First-principles data

Within HSE06, a (010) slab of Pb3Sn2S5 in C2/m (4.2 Å film) is found to have a theoretical band gap Eg of 2.26 eV. CdMg2ZnS3Se in Cm was studied in r²SCAN, where its formation energy from the elements equals -1.22 eV per atom.